Computed values

formula; system; method; remark; Arrhenius activation energy of the gaseous product's desorption step, 250 °C [eV]; log10(k_des/s⁻¹) of the gaseous product at 250 °C
amorphous SiO2 with 4.1×10¹⁴ OH/cm²; "reaction O-H* + Hf(OiPr)4 → O-Hf(OiPr)3* + iPrOH (Hf(OiPr)4 = tetraisopropoxohafnium) at a full inhibitor layer of bis(dimethylamino)dimethylsilane (bound by SiMe2(NMe2)2 + H* → SiC4H12N* + C2H7N; 2.1 per nm²), less one molecule per cell,, 1.45 nm² cell, gas at 10 Pa"; transition-state theory on rev-vdW-DF2//r²SCAN+rVV10; "not checked against measurements; one patch of a glass that a learned potential made; the reference layer relaxed to a lower form; the separated products may be too high; the slab has a lower form; with estimated vibrations"; 0.73; 10.5